DFT results

| Compound | Space group | Functional | Remark | E_form [eV atom⁻¹] | experiment |
|---|---|---|---|---|---|
| B1 In1 Li2 S4 | Aem2, orthorhombic | SCAN+rVV10 | doubtful: it includes the strain energy of another functional's geometry | -1.02 | - |
| Pd5Sn | Pmmn | LDA | doubtful: it includes the strain energy of another functional's geometry | -0.35 | - |
| V3PtN | Pm-3m | RPA@r2SCAN | doubtful: it includes the strain energy of another functional's geometry | -0.83 | - |
| Au3 Bi1 S4 | C2/m, monoclinic | GGA-PBEsol | - | -0.08 | - |
| Cu1 Ga1 La1 Pd1 | R3m, rhombohedral | r²SCAN | - | -0.60 | - |
| P2 Ru2 Sc1 | I4/mmm, tetragonal | r2SCAN+rVV10 | doubtful: it includes the strain energy of another functional's geometry | -1.05 | - |
| Ge1 O8 Si1 Sr4 | Cmmm, orthorhombic | r²SCAN | - | -2.91 | - |
| Nb3VAu2 | C2/m | r²SCAN | - | -0.11 | - |
| Cs2 I6 In1 La1 | P4/mmm, tetragonal | HSE06 | doubtful: it includes the strain energy of another functional's geometry | -1.50 | - |
| Mg2 O5 Y2 | P63/mmc, hexagonal | MACE-MPA-0 (machine-learned potential) | - | -3.12 | - |
| Cd3 Hg1 S2 Se2 | R3m, rhombohedral | LDA | doubtful: it includes the strain energy of another functional's geometry | -0.50 | - |
| S6 Sn1 Ti1 Zr1 | P3m1, trigonal | r2SCAN+rVV10 | - | -1.32 | - |
| Ga1 Ni1 Pt1 Ti1 | F-43m, cubic | r²SCAN | - | -0.71 | - |
| Al2 Hf1 N2 V1 | Amm2, orthorhombic | GGA-PBEsol | - | -0.61 | - |
| Cd2 Se3 Te1 Zn2 | P3m1, trigonal | LDA | doubtful: it includes the strain energy of another functional's geometry | -0.41 | - |
| Br1 Cl1 I1 Y1 | P-1, triclinic | r²SCAN | - | -2.21 | - |
| As2 Cu3 K2 Rb1 | R-3m, rhombohedral | r²SCAN | - | -0.40 | - |
| Al2 Se3 Te1 Tl2 | Pm, monoclinic | HSE06+D3(BJ) | doubtful: it includes the strain energy of another functional's geometry | -0.49 | - |
| A15 Mo3Ir | - | LAK | doubtful: it includes the strain energy of another functional's geometry | -0.10 | - |
| Hg4 S2 Se1 Te1 | P3m1, trigonal | PET-MAD-S 1.6 (machine-learned potential) | - | -0.20 | - |
| rock-salt titanium(II) oxide | - | mBEEF | - | -2.38 | formation enthalpy -518.6 kJ/mol (cubic, 298 K) |
| YZnPTe | R-3m | MACE-MPA-0 (machine-learned potential) | doubtful: it includes the strain energy of another functional's geometry | -0.89 | - |
| Ge1 In1 Sb1 | P63mc, hexagonal | r²SCAN | - | 0.09 | - |
| Ba1 Fe1 O6 Rh1 | P312, trigonal | HSE06 | doubtful: it includes the strain energy of another functional's geometry | -1.28 | - |
| Mo3S4Te2 | P3m1 | HSE06+D3(BJ) | - | -0.74 | - |
| Lu1 Mn2 Si2 | I4/mmm, tetragonal | vdW-DF2 | doubtful: it includes the strain energy of another functional's geometry | -0.40 | - |
| cubic double perovskite barium iron molybdenum oxide | - | LAK | doubtful: it includes the strain energy of another functional's geometry | -2.66 | - |
| Bi1 Ga1 Se4 | Cmmm, orthorhombic | GGA-PBEsol | - | 0.00 | - |
| In1 S1 Se1 | P21/c, monoclinic | HSE06 | - | -0.46 | - |
| orthorhombic monostrontium ruthenate | - | HSE06 | - | -1.86 | - |
| Cs1 F6 Fe1 | R-3, rhombohedral | WC | - | -2.14 | - |
| Al1 Se2 | P-3m1, trigonal | SevenNet-0 (machine-learned potential) | doubtful: it includes the strain energy of another functional's geometry | -0.50 | - |